Au4MnPd3 [Immm, #71] / PBEsol+DMFT / largest lasting moment of a d shell in the paramagnet 4.163 μB / largest instantaneous moment of a d shell 4.232 μB
BiTi [P6_3/mmc, #194], P63/mmc symmetry prior to optimization / PBEsol+DMFT / largest lasting moment of a d shell in the paramagnet 0.336 μB / largest instantaneous moment of a d shell 1.720 μB / mass enhancement of the quasiparticles 1.386
CoRhAl [F-43m], on the lattice of CoCuAl / PBEsol+DMFT / largest lasting moment of a d shell in the paramagnet 1.113 μB / largest instantaneous moment of a d shell 1.711 μB / mass enhancement of the quasiparticles 2.563
Al4Ir3Ti [P2/m, #10] / PBEsol+DMFT / largest lasting moment of a d shell in the paramagnet 0.220 μB / largest instantaneous moment of a d shell 1.633 μB / mass enhancement of the quasiparticles 1.115
MgMnNZn2 [P4/mmm, #123], with the lattice vectors of MgMnNi2N / PBEsol+DMFT / largest lasting moment of a d shell in the paramagnet 1.635 μB / largest instantaneous moment of a d shell 2.367 μB / mass enhancement of the quasiparticles 3.001
CuLa2O6Pd [R-3, #148], (0001) in-plane biaxial strain of +3% / PBEsol+DMFT / largest lasting moment of a d shell in the paramagnet 0.822 μB / largest instantaneous moment of a d shell 1.123 μB
Tl2RuCl2Br4 [C2/m] / PBEsol+DMFT / largest lasting moment of a d shell in the paramagnet 1.714 μB / largest instantaneous moment of a d shell 2.116 μB
Co3Ge4La2Ru [P-4m2, #115] / PBEsol+DMFT / largest lasting moment of a d shell in the paramagnet 0.450 μB / largest instantaneous moment of a d shell 1.467 μB / mass enhancement of the quasiparticles 1.514
FeGaMnNb [P-43m, #215] / PBEsol+DMFT / largest lasting moment of a d shell in the paramagnet 1.759 μB / largest instantaneous moment of a d shell 2.625 μB / mass enhancement of the quasiparticles 2.609
AuNi2InSb [P3m1] / PBEsol+DMFT / largest lasting moment of a d shell in the paramagnet 0.076 μB / largest instantaneous moment of a d shell 0.956 μB / mass enhancement of the quasiparticles 1.247
NPbScTi [P6_3mc, #186] / PBEsol+DMFT / largest lasting moment of a d shell in the paramagnet 0.181 μB / largest instantaneous moment of a d shell 1.577 μB / mass enhancement of the quasiparticles 1.165
In3Nb2Sc [Cmmm, #65] / PBEsol+DMFT / largest lasting moment of a d shell in the paramagnet 0.105 μB / largest instantaneous moment of a d shell 1.744 μB / mass enhancement of the quasiparticles 1.090
Al5CoTa [P4/mmm, #123], with the lattice vectors of HfCoAl5 / PBEsol+DMFT / largest lasting moment of a d shell in the paramagnet 0.055 μB / largest instantaneous moment of a d shell 1.300 μB / mass enhancement of the quasiparticles 1.057
Li2MnSe4Sn [I-4, #82], (110) in-plane biaxial strain of +3% / PBEsol+DMFT / largest lasting moment of a d shell in the paramagnet 4.804 μB / largest instantaneous moment of a d shell 4.825 μB
TiW2 [Cmcm, #63] / PBEsol+DMFT / largest lasting moment of a d shell in the paramagnet 0.096 μB / largest instantaneous moment of a d shell 1.595 μB / mass enhancement of the quasiparticles 1.050
Mn3Ni2PdPt2 [Pmmm, #47] / PBEsol+DMFT / largest lasting moment of a d shell in the paramagnet 3.744 μB / largest instantaneous moment of a d shell 3.873 μB
HfMn2Al5 [I4/mmm] / PBEsol+DMFT / largest lasting moment of a d shell in the paramagnet 2.532 μB / largest instantaneous moment of a d shell 2.941 μB
Co7Ag [P-6m2], +1.2% uniaxial strain along [11-20] / PBEsol+DMFT / largest lasting moment of a d shell in the paramagnet 0.958 μB / largest instantaneous moment of a d shell 1.652 μB / mass enhancement of the quasiparticles 2.619
vanadium(IV) sulfide (VS2) [R3m, #160], with the lattice vectors of TaS2 / PBEsol+DMFT / largest lasting moment of a d shell in the paramagnet 0.594 μB / largest instantaneous moment of a d shell 1.859 μB / mass enhancement of the quasiparticles 1.589
MoCo5Al2 [R-3m] / PBEsol+DMFT / largest lasting moment of a d shell in the paramagnet 1.606 μB / largest instantaneous moment of a d shell 1.865 μB / mass enhancement of the quasiparticles 3.140
Bi2FeO6 [Pnnm, #58] / PBEsol+DMFT / largest lasting moment of a d shell in the paramagnet 2.619 μB / largest instantaneous moment of a d shell 2.947 μB
GeNi7 [Fm-3m, #225] / PBEsol+DMFT / largest lasting moment of a d shell in the paramagnet 0.283 μB / largest instantaneous moment of a d shell 1.044 μB / mass enhancement of the quasiparticles 1.960
AsRuS [P2_1, #4] / PBEsol+DMFT / largest lasting moment of a d shell in the paramagnet 0.000 μB / largest instantaneous moment of a d shell 1.413 μB
TaCoGe [P42/mmc] / PBEsol+DMFT / largest lasting moment of a d shell in the paramagnet 0.131 μB / largest instantaneous moment of a d shell 1.417 μB / mass enhancement of the quasiparticles 1.166